First-principles data

amorphous InGaZnO4 of low density (4.75 g/cm³), H atom (neighbours Ga at 1.55 Å (which has 3 O); nearest O at 2.69 and 2.82 Å) at an O vacancy holding one H (charge -1; as H on metal; the missing O was bonded to 2 In and 1 Ga; nearest metals Ga at 1.7 Å, In at 2.6 Å, Ga at 3.2 Å, Zn at 3.3 Å and In at 3.5 Å) | r2SCAN (remark: such values missed their lab check, which had only other elements; a learned potential made the glass; it may ionize in a larger cell; metals trap two of the electrons, and in HSE06 such forms are almost never as stable as charge +1) | C_Q(²H) 0.076 MHz | quadrupole asymmetry parameter η 0.02
amorphous In-Ga-Zn oxide (In:Ga:Zn = 1:3:2), H atom (of a hydroxyl; nearest O at 0.984 and 1.89 Å; its O has Zn at 2.01 Å (which has 4 O), Ga at 2.03 Å (4 O)) at interstitial H (charge -1; as a hydroxyl; nearest metals Zn at 2.6 Å, Ga at 2.6 Å, Ga at 2.7 Å, In at 3.3 Å and In at 3.3 Å) | LAK on r2SCAN geometries (remark: such values missed their lab check, which had only other elements; a learned potential made the glass; metals trap two of the electrons, and in HSE06 such forms are almost never as stable as charge +1) | C_Q(²H) 0.238 MHz | quadrupole asymmetry parameter η 0.04